Simulation summary

According to HSE06 + transition-state theory with a kT/h prefactor, near-interfacial V_O in an amorphous Al2O3/In3GaZn2O8 bilayer, both layers amorphous (2.1 Å into the amorphous Al2O3 from interface 2, total charge +1, reaction: H in the O vacancy → the vacancy + H on a nearby anion) (remark: one path at one site in one model; not checked against measurements) has a lg(kf/s⁻¹), ZPE-corrected, at 125 °C of -23.9 and a lg(kf/s⁻¹), ZPE-corrected, at 400 °C of -8.6.
At the transition-state theory on ωB97M-V//r2SCAN+rVV10 level, the reaction BuCCH → C6H9* + H* (by C-H scission; BuCCH = 1-hexyne) on amorphous Al2O3 with 7.2×10¹⁴ OH/cm² (surface cell area 1.11 nm², p = 10 Pa) (remark: r2SCAN+rVV10 missed its lab check on sticking probabilities; a lower path may exist; includes a surface proton's move; one patch of a glass that a learned potential made; the product can fall back, so it assumes a further step that takes 1 s; the slab has a lower form; with estimated vibrations) shows a log10 of the site-normalized net reaction rate in s⁻¹ at 150 °C, with competing channels neglected of -13.7, a log10 of the site-normalized net reaction rate in s⁻¹ at 250 °C, with competing channels neglected of -14.0, a log10 of the site-normalized net reaction rate in s⁻¹ at 350 °C, with competing channels neglected of -14.2 and a log10 of the site-normalized net reaction rate in s⁻¹ at 450 °C, with competing channels neglected of -14.3.
At the transition-state theory on r2SCAN+rVV10 level, the reaction Ru(dmpd)2 → C14H21Ru* + H* (by C-H scission; Ru(dmpd)2 = bis(2,4-dimethylpentadienyl)ruthenium) on bare C54-TiSi2(001) (1.57 nm² cell, gas at 10 Pa) (remark: this method missed its lab check on sticking probabilities; a higher saddle may lie on the way; assumes that the H is carried off; crowded by its periodic images; includes a rearrangement of the surface; other bonds change too; the adsorbed molecule has a nearly broken bond; the slab has a lower form) shows a log10 of the site-normalized net reaction rate in s⁻¹ at 150 °C, with competing channels neglected of -2.0, a log10 of the site-normalized net reaction rate in s⁻¹ at 250 °C, with competing channels neglected of 0.6, a log10 of the site-normalized net reaction rate in s⁻¹ at 350 °C, with competing channels neglected of 2.4 and a log10 of the site-normalized net reaction rate in s⁻¹ at 450 °C, with competing channels neglected of 3.5.
According to LAK on r2SCAN geometries, a Zn atom (bonded to 4 O; 3.59 Å from the defect) at an O vacancy (charge 0; the missing O was bonded to 3 In and 1 Ga; nearest metals In at 1.9 Å, In at 2.0 Å, In at 2.5 Å, Ga at 2.5 Å and Ga at 2.9 Å) in InGaZnO4 in the amorphous phase (remark: such values missed their lab check; a learned potential made the glass) has a ⁶⁷Zn NQCC (C_Q) of 23.9 MHz.
According to rev-vdW-DF2, the reaction Co(CH3N(CH2)CH2CH2N(CH3)CH3)* → Co* + CH3N(CH2)CH2CH2N(CH3)CH3* on Co/Si-terminated CoSi(100) (remark: this method puts whole depositions too far uphill) has a reaction energy E_rxn, non-interacting separate adsorbates of 0.77 eV.
At the scalar-relativistic CCSD(T) level, the Na + Br system (two neutral atoms in free space) (zero of energy at infinitely separated atoms, lowest electronic state obtained) (remark: not checked against measurements) shows an interaction energy at a separation of 1.1 Å of 43.71 eV, an interaction energy at a separation of 1.2 Å of 30.12 eV, an interaction energy at a separation of 1.3 Å of 20.82 eV, an interaction energy at a separation of 1.4 Å of 14.02 eV, an interaction energy at a separation of 1.5 Å of 8.886 eV and an interaction energy at a separation of 1.6 Å of 5.030 eV.
According to CCSD(T)//ωB97X-D3(BJ), the gas-phase dissociative ionization e⁻ + nBuOH → CH3CH2CH2CH2O + H⁺ + 2 e⁻ (parent molecule: 1-butanol) has a thermochemical threshold Eth(0 K) of 18.03 eV.
At the r²SCAN level, Cu2GeLi (Fm-3m, No. 225) (remark: not checked against measurements) shows a fraction of the Fermi surface area on open sheets of 91 % and a closed hole pockets, proportion of FS area of 8 %.
According to GGA-PBEsol, the polar Pca2₁ phase of HfO2 with 6.25 cat.% Y and 6.25 cat.% Ta (coherently strained (001) film, -2% biaxial, disorder represented by one Hf28Y2Ta2O64 quasirandom cell, single ferroelectric domain, 1-axis long, 3-axis parallel to the fluorite-referenced polarization) (remark: not checked against measurements) has a second-order elastic constant C11 of 449 GPa, a second-order elastic constant C22 of 403 GPa, a second-order elastic constant C33 of 412 GPa, a second-order elastic constant C23 of 151 GPa, a second-order elastic constant C13 of 145 GPa and a second-order elastic constant C12 of 198 GPa.
According to transition-state theory on r2SCAN-D4//PBE0-D3(BJ), the gas-phase reaction Si(iPr)(NMe2)3 → SiH(NMe2)3 + propene (remark: not checked against measurements) has a common logarithm of the unimolecular rate coefficient in the high-pressure limit (s⁻¹), 200 °C of -24.5, a common logarithm of the unimolecular rate coefficient in the high-pressure limit (s⁻¹), 300 °C of -18.0 and a common logarithm of the unimolecular rate coefficient in the high-pressure limit (s⁻¹), 400 °C of -13.4.
At the r2SCAN+rVV10 level, an isolated slab with 12 metal-atom layers built from bulk ferroelectric Pca21 Hf0.5Zr0.5O2 in the (011) orientation (polar axis [001], Hf planes alternating with Zr planes, 1×2 cell, 1 × (O²⁻ adsorbed on the + face, O²⁻ removed from the − face) per 75 Å² cell) (remark: the same calculation in HSE06 missed its lab check; the k-mesh can miss a band edge) shows an ionization energy (IE) from the bulk VBM at the face with positive polarization charge of 6.37 eV and an E_vac − E_VBM(bulk) at the negative polar surface of 6.37 eV.
At the r2SCAN on HSE06 geometries level, Sc on Si's site in diamond cubic Si (Fd-3m) (charge 0, spin 1/2, about Cs symmetry, nucleus: Si with 4 Si at 2.32 to 2.36 Å, 2.32 Å from the atom with the most spin, mean of 2 alike) (remark: sensitive to the k-mesh) shows an atomic spin population (Voronoi partitioning) of 0.013 electrons.
At the r²SCAN level, amorphous indium gallium zinc oxide (In:Ga:Zn = 2:1:2 in atomic ratio) with interstitial oxygen (charge -2, as an oxide ion, with O bonded to Zn at 1.96 Å, In at 2.11 Å, In at 2.19 Å, Zn at 2.49 Å) (remark: a learned potential made the glass) shows a highest harmonic vibrational frequency of the defect atoms (host fixed) of 544 cm-1 and a Bader charge q_Bader of that O of -1.30 e.
According to r2SCAN+rVV10, Cr adatom on free-standing 1H-MoSe2 monolayer with a MoSe_3 vacancy cut from the upper face, one Mo removed with three of its Se neighbours (adatom binding site reached from the lower side) has a Cr Bader charge of 0.85 e, a Hirshfeld spin moment of Cr of 3.06 μ_B, a spin moment of the whole cell (N↑ − N↓) of 2 μ_B, a shortest Cr-Se distance of 2.42 Å and a shortest Cr-Mo distance of 2.77 Å.
At the LAK on r2SCAN geometries level, a Zn atom (neighbours O at 1.91, 1.94, 2.03 and 2.03 Å; nearest metal Zn at 2.95 Å; 5.06 Å from the defect) at an O vacancy holding one H (charge 0; as H on metal; the missing O was bonded to 1 Ga and 2 Zn; nearest metals Zn at 1.4 Å, Zn at 2.0 Å, Ga at 2.6 Å, Ga at 3.2 Å and Zn at 3.5 Å) in Ga-Zn-O in the amorphous phase (Ga:Zn at. ratio 1:2) (remark: not checked against measurements; a learned potential made the glass; the isotropic part lacks core polarization; this form is never the stable one in HSE06) shows a zinc-67 isotropic hyperfine constant of 10.1 MHz, a smallest-magnitude principal value of the ⁶⁷Zn hyperfine tensor of 8.9 MHz, an intermediate-magnitude ⁶⁷Zn A-tensor principal component of 9.5 MHz and a largest-magnitude principal component of the zinc-67 hyperfine interaction of 11.8 MHz.
According to r2SCAN + T-matrix and Boltzmann transport, Cd on Si's site in 3C-SiC (F-43m) (charge +1, 3 unpaired electrons, no free-carrier scattering, 1e20 defects/cm³) (remark: this method missed its lab check on dopants that give free carriers; the defect's scattering is probably a little low; leaves out scattering by the defect's spin or reorientation) has a mean phonon-defect scattering rate at 2 THz (force-constant perturbation only) of 0.25 ns⁻¹, a mean phonon-defect scattering rate at 3 THz (force-constant perturbation only) of 1.4 ns⁻¹, a mean phonon-defect scattering rate at 4 THz (force-constant perturbation only) of 5.2 ns⁻¹, a mean phonon-defect scattering rate at 6 THz (force-constant perturbation only) of 71 ns⁻¹, a mean phonon-defect scattering rate at 8 THz (force-constant perturbation only) of 140 ns⁻¹ and a mean phonon-defect scattering rate at 12 THz (force-constant perturbation only) of 79 ns⁻¹.
According to PBE0-D3(BJ)//ωB97X-D3(BJ), the gas-phase dissociative ionization e⁻ + AlHEt2 → AlEt2⁺ + H + 2 e⁻ (remark: not checked against measurements) has a thermochemical threshold Eth(0 K) of 9.46 eV.
At the rev-vdW-DF2 level, the reaction cyclo[CH(Si)CHCHCHCH]* → (Cp)* + Si* on Si-terminated IrSi(011) (axes b < a < c) (remark: this method missed its lab check) shows an activation energy (Ea) relative to the adsorbed reactant state of 0.47 eV.
According to LAK, B2LuRh3 (P6/mmm, No. 191) (remark: not checked against measurements) has a ρ₀λ product along a (constant mean free path approximation) of 31.3 ×10⁻¹⁶ Ω m², a c-axis ρ₀λ figure of merit in the constant-mean-free-path approximation of 5.73 ×10⁻¹⁶ Ω m² and a (ρ₀λ)_avg, average over transport directions, constant mean free path of 12.6 ×10⁻¹⁶ Ω m².
According to LAK + Landauer transport, interstitial O at the (112)[1-10] symmetric tilt grain boundary in C11b MoSi2 (2.44 solute atoms per nm²) (remark: the same calculation in r2SCAN missed its lab check on pure metals' clean boundaries; may not be converged; sensitive to the cell, as the crystal has few channels) has a solute-induced increase in specific grain boundary resistance of 3.7 fΩ m², a specific resistance of 20.0 fΩ m², a mean electron reflectance of 70.0 % and a specific Landauer conductance (per unit area) of 0.03493 ×10¹⁵ S/m².
According to r²SCAN, wurtzite AlN co-doped with Ca (8.33% of cation sites) and Si (8.33% of cation sites) ((0001) growth plane, +2% biaxial strain, disorder represented by a single quasi-random Al40Ca4Si4N48 supercell) (remark: not checked against measurements) has a longitudinal sound velocity v33^D of 10.11 km/s.
At the ωB97X-D3(BJ) level, gaseous InH2(OH) (name: dihydrido(hydroxo)indium) shows a center-to-ligand d_min(In–H) of 1.701 Å, a max. central atom-ligand distance d(In-H) of 1.711 Å, a d(In–O) of 1.991 Å, a hydrogen–indium–hydrogen angle of 133 °, a smallest angle between In–H and In–O bonds at the same In atom of 112 ° and a largest H–In–O bond angle of 115 °.
According to GGA-PBEsol, wurtzite-phase Ga0.75Sc0.25N in which 2.08% vacancies on the cation sublattice are compensated by 2.08% vacancies on the nitrogen sublattice (fully relaxed, one Ga35Sc12N47 SQS, uniform switching through the layered hexagonal (P6_3/mmc) structure) (remark: the same calculation in r2SCAN+rVV10 missed its lab check; real films switch at far lower fields) has an intrinsic Ec from the steepest slope of the path (forward) of 25.2 MV/cm and a backward-switching intrinsic Ec, from the steepest gradient of the energy–polarization path of 22.8 MV/cm.
According to r2SCAN+rVV10, one W adatom on free-standing monolayer 1H-MoS2 with a 21.8° pentagon-heptagon tilt boundary containing Mo-Mo bonds (as adsorbed) has a W Bader charge of 0.72 e, a Hirshfeld spin moment of W of 0.69 μ_B, a spin moment of the whole cell (N↑ − N↓) of 2 μ_B, a shortest W-S distance of 2.34 Å and a shortest W-Mo distance of 2.46 Å.